First-principles data

We ran PBEsol ΔSCF on r²SCAN+rVV10 geometries on a Si atom (in Cl2Si; bonded to 2 Cl, and to O and Si of the surface) of reacted SiCl2 (turned into Cl2HOSi (with OH from the slab, on Si)) on OH/H-terminated Si(100)-(2×1) (one of each per dimer, all OH on the same side of the dimer row) (θ = 0.85 nm⁻²) (remark: not checked against measurements; the surface is metastable, as it has a lower form; other products may be lower) and found that its Si 2p3/2 chemical shift referenced to the silicon atom bonded to 2 Cl in the free SiCl₂ molecule is -2.87 eV.